We ran PBE on Al$_2$Ba$_4$O$_7$ (R$\bar{3}$m, no. 166) and found that its formation energy is -2.62 eV per atom. We ran r2SCAN+rVV10 on K$_2$Se$_4$TlV (I$\bar{4}$2m, no. 121) and found that its density is 4.57 g/cm³, its energy above competing phases is 19 meV/atom and its cohesive energy is 3.52 eV/atom.